Calculated properties

We ran r2SCAN+rVV10 on a ZrH2(101) [I4/mmm]/CuPN2(100) [I-42d] junction, fit 2 and found that its shortest interfacial contact distance is 1.65 Å. When a TaC(100) [Fm-3m]/SrO2(001) [I4/mmm] junction is calculated with r2SCAN+rVV10, the shortest interfacial contact distance is 1.77 Å and the interface dipole potential is -0.775 eV. We ran r2SCAN+rVV10 on a Sr(10-11) [P63/mmc]/SrAgP(10-10) [P63/mmc] junction, fit 2 and found that its shortest interfacial contact distance is 3.03 Å and its interface dipole potential is -0.817 eV. When a Re(0001) [P63/mmc]/Cr2O3(01-12) [R-3c] junction, fit 2 is calculated with r2SCAN+rVV10, the shortest interfacial contact distance is 2.08 Å and the interface dipole potential is 0.865 eV. We ran r2SCAN+rVV10 on a BaMoO3(100) [Pm-3m]/PtP2(100) [Pa-3] junction and found that its shortest interfacial contact distance is 2.45 Å and its interface dipole potential is -1.96 eV. When Cmcm TiSi2(010) on Pm-3m Ca3SnO(100) is calculated with r2SCAN+rVV10, the shortest interfacial contact distance is 1.92 Å and the interface dipole potential is 2.36 eV. We ran r2SCAN+rVV10 on Fm-3m Al(110) on Fd-3m CoAl2O4(110) and found that its shortest interfacial contact distance is 1.73 Å and its interface dipole potential is -0.534 eV. When an Ag(111) [Fm-3m]/AgScSe2(10-10) [P-3m1] junction is calculated with r2SCAN+rVV10, the shortest interfacial contact distance is 2.60 Å. When a Ta2N(0001) [P-31m]/InSe(0001) [P63/mmc] junction is calculated with r2SCAN+rVV10, the shortest interfacial contact distance is 2.53 Å and the interface dipole potential is -0.264 eV. We ran r2SCAN+rVV10 on a PbS(100) [Fm-3m]/PbTiO3(210) [P4mm] junction and found that its shortest interfacial contact distance is 2.33 Å and its interface dipole potential is 0.194 eV. We ran r2SCAN+rVV10 on a Ni3Sn4(100) [C2/m]/Sr2PdO3(001) [Immm] junction and found that its shortest interfacial contact distance is 1.88 Å and its interface dipole potential is 1.89 eV. We ran r2SCAN+rVV10 on a Zr(0001) [P63/mmc]/FeSe2(010) [Pnnm] junction, fit 3 and found that its shortest interfacial contact distance is 2.52 Å and its interface dipole potential is -0.412 eV.